First-principles data

Task: estimate the LDA result for the (001) facet of monoclinic InGaTe₃ in P2₁/c (22.1 Å film).
Answer: ionization energy 5.2 eV

Task: estimate the r2SCAN result for β′-Mg₉Si₅.
Answer: lattice constant a 7.142 Å and lattice constant c 12.29 Å
In experiments on it, a = 7.15, c = 12.15 Å (β′).

Task: estimate the SCAN+rVV10 result for a cadmium-on-thallium substitution in cubic Tl₂ReCl₆ in Fm3̄m (1 in 8) (remark: not the ground state; doubtful: it includes the strain energy of another functional's geometry).
Answer: substitution energy 1.7 eV

Q: What does optB88-vdW give for H substituting for O (site 1 of 3) in SiO2 in Ama2 (1 in 32) (remark: doubtful: it includes the strain energy of another functional's geometry)?
A: The substitution energy is 6.5 eV.

Task: estimate the r2SCAN result for the (110) facet of tetragonal MgIr₄ in I4/m (17.2 Å film).
Answer: work function 5.1 eV

Task: estimate the LDA result for orthorhombic VWAsP in Pmn2₁ (remark: doubtful: it includes the strain energy of another functional's geometry).
Answer: energy of formation -0.5 eV/atom

Task: estimate the HSE06 result for the (001) facet of monoclinic AuCuSeS₃ in P2₁/m (15.3 Å film).
Answer: ionization energy 5.6 eV

Q: What does LDA give for In3Zn2Ga10P15 in P1 (close pair) (remark: doubtful: it includes the strain energy of another functional's geometry)?
A: The interaction energy of the pair (negative for attraction) is 0.074 eV.

Task: estimate the r²SCAN+rVV10 result for Mo substituting for Hg in cinnabar (HgS) in P3221 (1 in 12).
Answer: lattice constant c 9.607 Å, mean distance from the doped site to its 2 nearest neighbours 2.468 Å and change in volume per atom -3.690 %

Q: What does r2SCAN give for a neutral palladium-on-scandium antisite (8-fold site) in rhombohedral Sc₄Pd₂CuGa in R3̄m (32-atom cell, from the pure elements)?
A: The defect formation energy is 0.5 eV.

Task: estimate the r²SCAN+rVV10 result for the (110) facet of monoclinic Ni₂Ge₃O₈ in C2/m (14.6 Å film).
Answer: surface energy 1.6 J/m2

Q: What does HSE06 give for tetragonal NbFe₄Pt₅ in P4/mmm?
A: The net moment is 1.5 μB/atom.

Q: What does PBEsol+DMFT give for a neutral nickel vacancy in rhombohedral Ni₃Cu₃S₈ in R3̄m (28-atom cell)?
A: The largest lasting moment of a d shell in the paramagnet is 0.162 μB and the largest instantaneous moment of a d shell is 1.135 μB.

Task: estimate the r2SCAN result for a neutral titanium vacancy (site 3 of 3) in orthorhombic Zr₂Ti₃CrN₆ in Amm2 (24-atom cell).
Answer: density of states within about 0.4 eV of the Fermi level 0.302 states/eV per atom, spin polarisation near the Fermi level 6.32 %, net spin moment of the cell 5.16 μB and largest spin moment on one atom 2.736 μB

Task: estimate the AM05 result for an antimony-on-sulfur substitution (site 3 of 3) in orthorhombic Pb₆S₅Se in Pmmm (1 in 10).
Answer: theoretical gap between filled and empty levels 0.000 eV

Q: What does HSE06+D3 give for a sheet of In4Se3S in P2/m (1 layer)?
A: The mean electron mass is 0.20 m_e.